gaseous ZnMe(CH2SiMe3), name: methyl(trimethylsilylmethyl)zinc by ωB97X-D3(BJ) => Hirshfeld charge on the Zn atom 0.48 e, Hirshfeld charge on the methyl ligand -0.24 e, Hirshfeld charge on the trimethylsilylmethyl ligand -0.25 e
gaseous ZnMe(nBu)⁺, doublet, cation of: butyl(methyl)zinc by ωB97X-D3(BJ) => Hirshfeld charge on the Zn atom 0.58 e, Hirshfeld charge on the methyl ligand -0.03 e, Hirshfeld charge on the butyl ligand 0.45 e, Hirshfeld spin population on the Zn atom 0.12, Hirshfeld spin population on the methyl ligand 0.15, Hirshfeld spin population on the butyl ligand 0.73
gaseous Zn(EtCp)⁺, singlet, cation of: (ethylcyclopentadienyl)zinc by ωB97X-D3(BJ) => Hirshfeld charge on the Zn atom 0.81 e, Hirshfeld charge on the ethylcyclopentadienyl ligand 0.19 e
gaseous Zn(dmae)2⁺, doublet, rearranged, cation of: bis(2-dimethylaminoethoxo)zinc by ωB97X-D3(BJ) => Hirshfeld charge on the Zn atom 0.56 e, Hirshfeld spin population on the Zn atom 0.01